gas-phase reaction ZrCl3(NHiPr) → ZrCl3 + NHiPr / a collision-limit estimate on ωB97M(2)//PBE0-D3(BJ) (remark: not checked against measurements) / log10 of an upper bound on the high-pressure rate constant in s⁻¹ (200 °C): -25.2 / log10 of an upper bound on the high-pressure rate constant in s⁻¹ (300 °C): -17.3 / log10 of an upper bound on the high-pressure rate constant in s⁻¹ (400 °C): -11.8
OH⁻ attack on Si(OCH3)2(CH2CH2CH3)-OCH3 in aqueous solution with Si–O bond cleavage, microsolvated by 3 extra waters, 1 mol/L etchant, associative route / ωB97M-V/C-PCM//B3LYP-D4 (remark: this method missed its lab check; the change with temperature is unreliable) / log10 of the Eyring rate per bond in s⁻¹ (80 °C, 1 mol/L of etchant): -1.0
Cu (Fm-3m), cleavage through a sheet of Sn on Cu sites in the (111) plane, Sn coverage 4.52 atoms nm⁻² or 1 per 4 primitive 1×1 cells, no net cell charge, cleavage through a 2.06 Å interlayer gap / r²SCAN+rVV10 on r²SCAN geometries (remark: not checked against measurements) / relaxed work of separation (both faces together): 2.55 J/m²
dissociative electron ionisation of an isolated RuHF molecule into RuH⁺, atomic fluorine and 2 outgoing electrons / PBE0-D3(BJ)//ωB97X-D3(BJ) (remark: not checked against measurements; a ground state's spin is unsure) / thermochemical threshold energy at 0 K: 12.57 eV
B interstitial inside the layer of free-standing monolayer 2H-MoS2 / HSE06 (remark: the same atoms are lower as another defect; such sites, shapes and spins missed their lab check) / net spin moment (charge -1): 0.0 μB / distance from the B atom to its nearest neighbour, Mo (charge -1): 2.09 Å / Bader charge of the B atom (charge -1): 0.30 e
the gas-phase dissociative electron attachment e⁻ + CF2=CFCH=CH2 → CH2CHCCF2⁻ + F, parent molecule: 1,1,2-trifluoro-1,3-butadiene / PBE0-D3(BJ)//ωB97X-D3(BJ) (remark: not checked against measurements) / thermochemical threshold energy at 0 K: 3.13 eV
gas-phase dissociative electron attachment e⁻ + Ni(MeCp)(OH) → Ni(MeCp)⁻ + OH / PBE0-D3(BJ)//ωB97X-D3(BJ) (remark: not checked against measurements; a ground state's spin is unsure) / thermochemical threshold energy at 0 K: 3.35 eV
surface reaction CHOH_ads → CH_ads + OH_ads on Mo3Si(110), Si termination / harmonic transition-state theory on r²SCAN+rVV10//rev-vdW-DF2 (remark: the same calculation in rev-vdW-DF2 missed its lab check on barriers) / log10 of the forward rate constant in s⁻¹ (200 °C): 8.8 / log10 of the forward rate constant in s⁻¹ (300 °C): 9.6 / log10 of the forward rate constant in s⁻¹ (400 °C): 10.2 / log10 of the backward rate constant in s⁻¹ (300 °C, per site at unit coverages): -0.9
MoO2(NH3)Br2(ad) → MoO2(NH3)Br(ad) + Br(ad) on β-Mo2N(001) (Mo/N-terminated) / r²SCAN+rVV10//rev-vdW-DF2 (remark: the same calculation in rev-vdW-DF2 missed its lab check; further bonds break past the saddle) / activation barrier from the adsorbed reactant: 0.48 eV
cleavage of the In–Sb bond by HCl in water for the InCl2(H2O)-SbH2 cluster model of InSb, explicit solvation by 3 extra waters, 1 molar etchant in preassociated form, bond from metal to entering group formed first / LC-ωPBE-D3(BJ)/SMD//B3LYP-D4 (remark: this method missed its lab check; the change with temperature is unreliable; the metal has fewer neighbors than in many solids, so may react far more easily than its film; the metal may hold too few waters; ωB97M-V's barriers on metals are below measured ones) / log10 of the Eyring rate per bond in s⁻¹ (80 °C, 1 mol/L of preassociated etchant): 3.5
an isolated pair of neutral Na and Ba atoms, lowest electronic state found, spin-unrestricted / scalar-relativistic r²SCAN / expectation value of S² (0.5 Å apart): 8.77 / expectation value of S² (0.6 Å apart): 0.75 / expectation value of S² (0.7 Å apart): 0.76 / expectation value of S² (0.8 Å apart): 0.77 / expectation value of S² (0.9 Å apart): 3.75 / expectation value of S² (1 Å apart): 0.88
quartz (SiO2) (P3_221), O self-interstitial complexed with Ge at the Si position, charge -1, spin 1/2, about C1 symmetry, nucleus: O with 2 Si at 1.60 to 1.61 Å, 2.76 Å from the atom with the most spin / HSE06 / principal ¹⁷O hyperfine value (smallest in size): -3.54 MHz / principal ¹⁷O hyperfine value (middle in size): -3.58 MHz / principal ¹⁷O hyperfine value (largest in size): -7.99 MHz / core-polarization part of the isotropic ¹⁷O hyperfine coupling: 0.90 MHz
beta-Ga2O3 (C2/m), W at the Ga position, octahedrally coordinated Ga site, q = +3, defect density 1e20 cm⁻³, without phonon-carrier scattering / HSE06 (partly with r²SCAN force constants) + T-matrix and Boltzmann transport (remark: the same calculation in r2SCAN missed its lab check on dopants that give free carriers; the defect's scattering is probably a little low; the change in the bonds probably reaches beyond the atoms calculated) / mean phonon-defect scattering rate from the force-constant change alone (1.5 THz): 310 ns⁻¹ / mean phonon-defect scattering rate from the force-constant change alone (2 THz): 210 ns⁻¹ / mean phonon-defect scattering rate from the force-constant change alone (3 THz): 180 ns⁻¹ / mean phonon-defect scattering rate from the force-constant change alone (4 THz): 140 ns⁻¹ / mean phonon-defect scattering rate from the force-constant change alone (6 THz): 120 ns⁻¹
structural model 3 of SiO2 on (001)-oriented Si, O atom (bonded to 2 Si at 1.62 to 1.64 Å with an angle of 132°; 5.3 Å from the defect's centre; 1.6 Å into the amorphous SiO2 from the interface) at a regular Si-Si bond with added F (charge 0; spin moment 1 μB; 0.5 Å into the Si from the interface) in a stack / PBEsol ΔSCF on HSE06 geometries (remark: atoms' shifts narrowly missed their lab check; one small model of the interface; the passivant doesn't stay bonded at the defect; the named bond stays whole, and another breaks) / initial-state part of the O 1s shift (relative to the mean line inside the amorphous SiO2 without the defect): -0.11 eV / final-state (screening) part of the O 1s shift (relative to the mean line inside the amorphous SiO2 without the defect): -0.76 eV
solid In(iPr-guan)(NMe2)2, molecular crystal, space group P21/c, 4 formula units per primitive cell, hypothetical packing copied from the Ga analogue / r²SCAN-D4//rev-vdW-DF2 (remark: the same calculation in rev-vdW-DF2 missed its lab check on differences between like compounds; the real compound may be bridged, and far less volatile) / static sublimation energy (no vibrations): 107.6 kJ/mol / sublimation enthalpy at 298 K (estimated as the static energy minus 2RT): 102.7 kJ/mol / D4 dispersion part of the static sublimation energy: 68.8 kJ/mol
OH on the Si(100)-(2×1):F surface, one F on every dimer atom, intact molecule, surface coverage 0.85 nm^-2 / HSE06-D3//r²SCAN+rVV10 (remark: not checked against measurements; at best metastable, as a reacted form is lower in r2SCAN+rVV10; a bond of the surface opens) / adsorption energy (negative if bound): -2.92 eV
the reaction CH2CH(CH2)O* + O* → CH2CH(CH)O* + OH* on Ir(111) / harmonic transition-state theory on RPBE//rev-vdW-DF2 / log10 of the forward rate constant in s⁻¹ (200 °C, per site at unit coverages): 0.1 / log10 of the forward rate constant in s⁻¹ (300 °C, per site at unit coverages): 2.4 / log10 of the forward rate constant in s⁻¹ (400 °C, per site at unit coverages): 4.0 / log10 of the backward rate constant in s⁻¹ (300 °C, per site at unit coverages): 7.8
N on O's site in a stack of amorphous Ta2O5 between TiN(001) electrodes, 2.1 Å from the electrode's outer plane at interface 1, at a site bonded to 2 Ta + 1 Ti, 8.6×10¹³ per cm² / PBEsol (remark: one site in one model; the oxide holds a little charge at the Fermi level; only its sign was checked against measurements) / shift of the electron barrier (positive if the effective work function rises): 0.02 eV
bare (0001) face of alpha-phase Al2O3, reaction Al(CH3COO)2* + CH3COOH(g) → Al(CH3COO)3* + H* (on O) at a top Al atom (originally bonded to 3 O), surface area of 1.37 nm² per cell / HSE06-D3(BJ)//r²SCAN+rVV10 (remark: not checked against measurements; a state may be metastable) / reaction energy of the ligand's uptake: -2.40 eV
amorphous 1:2:1 indium-gallium-zinc oxide, O atom (bonded to 2 Ga and 1 Zn; 3.21 Å from the defect) at interstitial H (charge -1; as H on metal; nearest metals Zn at 1.6 Å, In at 1.9 Å, Ga at 2.8 Å, In at 2.9 Å and In at 2.9 Å) / LAK on r²SCAN geometries (remark: such values missed their lab check; a learned potential made the glass; usually not the lowest form at this charge) / quadrupole coupling C_Q of ¹⁷O: 4.89 MHz
surface reaction CH3F_ads → CH3_ads + F_ads on single-crystal Mo(110) / optB88-vdW//rev-vdW-DF2 (remark: the same calculation in rev-vdW-DF2 missed its lab check) / activation barrier from the adsorbed reactant: 0.65 eV / energy of the transition state relative to the gas-phase reactant: 0.27 eV
cluster of 6 Mn atoms on the bare GaN(10-10) surface, lowest-energy structure found, unreacted with the surface / HSE06+D3(BJ)//r²SCAN+rVV10 (remark: the same calculation in r2SCAN+rVV10 missed its lab check; a larger cell may hold a lower, longer shape; the flat form isn't level) / binding energy per atom against isolated adatoms (positive if bound): 0.31 eV / binding energy per atom against free atoms (positive if bound): 2.55 eV / energy to split into adsorbed clusters of 4 and 2 atoms: 1.16 eV
bixbyite In2O3, N at the O position complexed with F at the O position, charge 0, atom: N with 4 In at 2.12 to 2.17 Å, part of the defect / r²SCAN ΔSCF (remark: such values missed their lab check) / core-level N 1s binding-energy shift (relative to N on O's site at charge -1): 0.67 eV / initial-state part of the N 1s shift (relative to N on O's site at charge -1): 0.66 eV / final-state (screening) part of the N 1s shift (relative to N on O's site at charge -1): 0.01 eV
amorphous InGaZnO4 quenched at 270 K/ps, O atom (bonded to 2 In, 1 Ga and 1 Zn; 3.34 Å from the defect) at an O vacancy (charge +2; the missing O was bonded to 1 In, 2 Ga and 1 Zn; nearest metals Ga at 2.1 Å, In at 2.2 Å, Ga at 2.3 Å, Zn at 2.4 Å and Ga at 3.6 Å) / HSE06 on r²SCAN geometries (remark: such values missed their lab check; a learned potential made the glass) / quadrupole coupling C_Q of ¹⁷O: 3.50 MHz
reaction Ti(N(CH3)2)2(NH)Cl* → Ti(N(CH3)2)2(HCl)N* on N/Ti-terminated TiN(100) / optB88-vdW//rev-vdW-DF2 (remark: this method puts whole depositions too far uphill) / reaction energy (each species adsorbed separately): 5.12 eV
baddeleyite-type HfO2, O-site vacancy, O sublattice position coordinated by 3 Hf atoms, mean separation 2.08 Å, total spin magnetization 1 μB (charge state +1), 0 μB (charge state 0), metastable state of the 0 defect / HISS (remark: such values missed their lab check) / emission width at 0 K (electron capture at charge +1): 0.47 eV
the reaction Al(hfac)I2* → AlI2* + hfac* on Al-terminated θ-CuAl2(001), hfac: hexafluoroacetylacetonate / r²SCAN+rVV10//rev-vdW-DF2 (remark: this method puts whole depositions too far uphill; an adsorbate has partly split; the surface itself rearranges) / reaction energy (each species adsorbed separately): 0.00 eV
Ru (P6_3/mmc), Br interstitial defect, ground-state configuration, Br adjacent to 4 Ru, Br2 gas as the Br reservoir / RPBE on rescaled r²SCAN geometries (remark: not checked against measurements; the small cell strains the interstitial, raising its energy) / solution energy (without zero-point energy): 9.31 eV / solution energy (with zero-point energy from r2SCAN): 9.36 eV
adsorbate-free Rh (111) facet, surface Rh atom (bonded to 9 Rh, and to Cl of the adsorbate; level with the adsorbate-free surface's top heavy atom; one of 10 alike) beside reacted GeCl4 (split into Ge (on Rh) and 4 × Cl (on Rh)), areal coverage of 1.01 per square nanometer / RPBE ΔSCF on r²SCAN+rVV10 geometries (remark: its lab check passed, but had no case like this; other products may be lower) / core-level Rh 3d5/2 binding energy (from the Fermi level, calibrated to one measured line): 306.97 eV / core-level Rh 3d5/2 binding-energy shift (relative to the substrate's own line): -0.25 eV
aqueous reaction [PH(O)2(OCH2CH3)]⁻ + H2O → CH3CH2OH + [PH(O)2(OH)]⁻, solutes in molecular (undissociated) form, 1 M in pure water, implicit solvation only / ωB97M-V/SMD//B3LYP-D4 (remark: checked against only a few measurements) / Gibbs energy of reaction at 25 °C: -3.5 kJ/mol / electronic energy of reaction: 8.6 kJ/mol
one Al atom on free-standing graphene with a divacancy / RPBE on r²SCAN+rVV10 geometries (remark: not checked against measurements; leaving the opening costs more) / barrier to pass through the sheet from its deepest site: 2.80 eV
EI fragmentation pathway CrO + e⁻ → Cr⁺ + O + 2e⁻ (gas phase) / CCSD(T)//ωB97X-D3(BJ) (remark: not checked against measurements; a large triples correction) / thermochemical threshold energy at 0 K: 11.36 eV